ZnInGaO4 (R3m), P on O's site, ordered model, (3 Ga + 1 Zn)-coordinated O site, charge +1, P relaxed off the site; r²SCAN + T-matrix (remark: not checked against measurements; the defect's scattering is probably a little low; a weak resonance can come from the cell's size; the real, disordered material conducts heat much less well); phonon frequency at the scattering resonance 2.1 THz
CH2CC surface species on a Mo5Si3(110) slab with silicon termination; rev-vdW-DF2 (remark: this method missed its lab check); formation energy referenced to gas-phase CH4 and H2 3.91 eV
C (Fd-3m), Pt on C's site, charge +2, no free-carrier scattering, 1e20 defects/cm³; PBEsol (partly with r²SCAN force constants) + T-matrix and Boltzmann transport (remark: the same calculation in r2SCAN missed its lab check on dopants that give free carriers; from a small supercell, whose images affect the defect strongly); 300 K lattice thermal conductivity with phonon MFPs boundary-limited to 20 nm 64.7 W/(m·K); 300 K lattice thermal conductivity with phonon MFPs boundary-limited to 100 nm 179 W/(m·K); 300 K lattice thermal conductivity with phonon MFPs boundary-limited to 1000 nm 345 W/(m·K)
amorphous SiO2 surface with 4.1 OH groups per nm², band of the antisymmetric Si-Cl stretch of Cl bonded to Si (one mode per cell) at the reacting site before the step O-SiHCl2* + H2O → O-SiHCl(OH)* + HCl (earlier: SiHCl3 binds at O-H and loses Cl as HCl), in-plane cell area of 1.5 nm²; GGA-PBEsol (remark: such values missed their lab check in r2SCAN+rVV10; one small patch, and a learned potential made the glass; less sure, as it couples to atoms that were held); harmonic frequency 569 1/cm
H-Ge(110) surface with each top Ge atom singly terminated, etch step (*Ge)(*GeH)2GeH + H2O(g) + H2O(g) → (*Ge)(*GeH)GeH(OH) + *GeH2 + H2O(g) (H2O breaking the Ge-Ge chain bond, with a second H2O as the proton's relay), simulation cell of 1.36 nm²; rev-vdW-DF2//r²SCAN+rVV10 (remark: r2SCAN+rVV10 missed its lab check on barriers); E(TS) − E(adsorbed reactants) 1.90 eV; energy of the transition state with respect to the infinitely separated reactants 1.42 eV; backward activation energy E_a,b (adsorbed products as reference) 0.74 eV
*MoF2 + *H → *MoF + *HF over Mo/N-terminated β-phase Mo2N(001); harmonic transition-state theory on r²SCAN+rVV10//rev-vdW-DF2 (remark: the same calculation in rev-vdW-DF2 missed its lab check on barriers); log10 of the forward rate constant in site⁻¹ s⁻¹ at 200 °C and unit coverages -7.0; log10 of the forward rate constant in site⁻¹ s⁻¹ at 300 °C and unit coverages -3.2; log10 of the forward rate constant in site⁻¹ s⁻¹ at 400 °C and unit coverages -0.6; log10 of the site-normalized backward rate constant in s⁻¹ at unit coverages, 300 °C 11.9
one platinum atom incorporated on the nickel sublattice of NiAl at 0.2 Å below the Al/Ni-terminated (110) face; r²SCAN+rVV10 on rescaled rev-vdW-DF2 geometries (remark: the same calculation in rev-vdW-DF2 missed its lab check on pure metals); energy to replace one nickel atom with platinum, using solid platinum and ferromagnetic solid nickel as reservoirs -1.27 eV; impurity segregation energy, E(this site) − E(same site type 4.2 Å deep) -0.73 eV
slab model of the monoclinic HfO2 (011) surface (P21/c, free-standing, 8 cation layers), NH substituted for O on both faces, 1 per face per 37 Å² cell; r²SCAN+rVV10 (remark: not checked against measurements); average bond length in cation layer 1 from the surface (averaged over both surfaces) 2.077 Å; average bond length in cation layer 2 from the surface (averaged over both surfaces) 2.120 Å; average bond length in cation layer 3 from the surface (averaged over both surfaces) 2.125 Å; average bond length in cation layer 4 from the surface (averaged over both surfaces) 2.128 Å
CH3O_ads → HCHO_ads + H_ads on aluminum-terminated Al3Ti(110); rev-vdW-DF2; d(C–H) at the transition state for the bond being cleaved 1.54 Å; ν‡ (magnitude of the imaginary frequency, fixed slab) 869 1/cm; Q_ads^TS (Bader, net) -1.87 e; ZPE correction to E_a,fwd -0.19 eV
first transition state in the aqueous cleavage of the Si-Cl bond of SiCl2(OH)-Cl by HF2⁻, 3 further explicit waters, etchant at 1 mol/L, associative path; at this point: Si-F forms and H transfer; ωB97M-V/SMD//B3LYP-D4; Si-Cl WBO (bond to leaving group) 0.84; partial charge on the central Si from IAO population analysis 1.41 e; charge of the departing Cl atom in the intrinsic atomic orbital basis -0.35 e; bond order (Wiberg) of the nascent Si–F bond 0.16
SiH4* + F* → SiH3* + HF* on the Si-terminated (10-11) surface of hexagonal MoSi2; rev-vdW-DF2 (remark: this method missed its lab check); transition-state energy relative to the separately adsorbed reactants 1.65 eV
self-trapped holes (a peroxide at charge +2) in amorphous In-Ga-Zn oxide (In:Ga:Zn = 4:2:3), on atoms within a few Å of an O site at the top of the valence band, originally bonded to Zn at 1.90 Å, In at 2.04 Å, In at 2.17 Å, Fermi level at the conduction band minimum, against the perfect film; HSE06 hybrid DFT (remark: a learned potential made the glass; not checked against measurements, and a related check on crystals missed; a single hole may be bound too weakly; one site in one model); E^f (q = +1) 1.52 eV
near-interface Si dangling bond (back bonds: 2 Si, 1 O) in Al2O3 on Si(001), 0.6 Å into the Si from interface 1, the upper (001) face of Si against Al2O3, total charge 0, reaction: Si• + HCl → Si-Cl + H; HISS (remark: one path at one site in one model; the released atom ends up bonded, not free; the products have a lower arrangement; not checked against measurements); energy change of the reaction (products minus reactants) -0.82 eV
4H-carborundum, substitutional Cl impurity at the C site, 4H polytype, charge 0, spin 1/2, on the hexagonal site of C, about Cs symmetry, nucleus: Si with 4 C at 1.88 to 1.91 Å and 1 Si at 2.64 Å, 2.64 Å from the atom with the most spin, mean of 2 alike; DD-PBE0 on HSE06 geometries (remark: the isotropic part lacks core polarization); A_iso(²⁹Si) -22.5 MHz; ²⁹Si anisotropic HFCC A_aniso (A∥ = A_iso + 2A_aniso) -1.26 MHz
the gas-phase reaction MoCp2 + HOSiH2OSiH2OH → MoH(OSiH2OSiH2OH)Cp2, second reactant: a molecular model of a pair of neighbouring silanols; surface modeled: silica; transition-state theory with Eckart tunneling on r²SCAN-D4//ωB97X-D3(BJ) (remark: not checked against measurements; a proton relay through the neighboring OH wasn't searched, and can be far lower; needs a change of spin, so may be far slower); log10(k_∞/cm³ molecule⁻¹ s⁻¹) at 100 °C on the singlet surface -16.3; log10(k_∞/cm³ molecule⁻¹ s⁻¹) at 200 °C on the singlet surface -16.6; log10(k_∞/cm³ molecule⁻¹ s⁻¹) at 300 °C on the singlet surface -16.7; log10(k_∞/cm³ molecule⁻¹ s⁻¹) at 400 °C on the singlet surface -16.7
organosilica glass (SiCOH) with equimolar CH3 and Si (model composition Si22C22O33H66), one HF molecule, at one cell's lowest site, centred 2.32 Å from the nearest atom of the undisturbed glass, closest contacts H to O 1.62 Å and F to H 2.47 Å; r²SCAN+rVV10 (remark: not checked against measurements; the glass is a bond-switching model); incorporation energy relative to the isolated gas species (negative if bound) -0.57 eV; ZPE correction to E_sol 0.07 eV